First-principles data

Compound, Space group, Case, Theory, Remark, Ionization energy [eV]
SnSSe, -, "neutral S-on-Se antisite in a sheet, 24-atom cell", DFT-HSE06, -, 7.0
K3VO4, I-42m, "(100) surface, 5.6 Å film", DFT-r2SCAN, -, 3.9
N2S3Cl2 (chlorothiodithiazyl chloride), "P21, #4", "2D sheet, 3 layers", HSE06+D3, doubtful, 6.4
Ge2SnF8, "C2/m, #12", "2D sheet, 2 layers", r2SCAN+rVV10+SOC, -, 7.4